DFT results

Within DFT (r2SCAN), the (001) surface of RuAl8 (I4/mmm) (7.8 Å film) is found to have a surface energy of 1.30 J/m². Within PET-OMat-S (machine-learned potential), Hf8Al (I4/mmm) is found to have an energy of formation of -0.06 eV per atom.